We ran GGA-PBE on HNaPd<sub>3</sub> (space group Pm-3m) and found that its net magnetization is 0.00 Bohr magnetons per atom.
When 2H-MoTe<sub>2</sub> is calculated with r2SCAN+D4, the net magnetization is 0.00 Bohr magnetons per atom.
When As<sub>2</sub>Ba<sub>2</sub>Hg (space group Ibam) is calculated with r2SCAN+rVV10, the net magnetization is 0.00 Bohr magnetons per atom.
When GeN<sub>6</sub>TeTh<sub>2</sub> (space group R-3) is calculated with r²SCAN, the net magnetization is 0.00 Bohr magnetons per atom.
When Rb3TaO4 (space group Pnma) is calculated with r2SCAN+rVV10, the net magnetization is 0.00 Bohr magnetons per atom.
When HfTe (space group P4/nmm) is calculated with r2SCAN+D4, the net magnetization is 0.00 Bohr magnetons per atom.
When Li2Tl2Sn7Se9 (space group Imm2) is calculated with r2SCAN+rVV10, the net magnetization is 0.00 Bohr magnetons per atom.
We ran r2SCAN+rVV10 on Cl<sub>6</sub>MgTe (space group R-3) and found that its net magnetization is 0.00 Bohr magnetons per atom.